{"formula": "anti-CdCl2-type Cs2O", "sg": "R-3m", "case": "-1.5% biaxial strain in the (0001) plane", "xc": "r2SCAN+D3(BJ)", "energy relative to the unstrained structure [meV per atom]": 1.331, "mean in-plane normal stress in the tension-positive convention [GPa]": -0.413}
{"formula": "HfMn₂As₂", "sg": "I4/mmm", "case": "+1% biaxial strain in the (110) plane", "xc": "hybrid DFT (HSE06)", "theoretical band gap Eg [eV]": 0.00}